Simulation summary

Crystal & Symmetry & System & Method & Result \\
\hline
Pb3Fe2Te2O12 & Cc & ion: Cu, by: interstitial, directions: 1 & a learned potential (on structures that it relaxed and DFT didn't) & migration barrier for interstitial Cu along the easiest path, by a learned potential 0.833 eV \\
Y5AuTe4 & I4/m & - & DFT-r2SCAN & shear modulus 34 GPa; Young's modulus 86 GPa \\
ThSc2Co & Pnma & - & r2SCAN+rVV10 & volume 22 Å³/atom \\
CaRh2O4 & Pnma & neutral oxygen vacancy & DFT-r2SCAN & change of the net moment by a vacancy 0.00 μB \\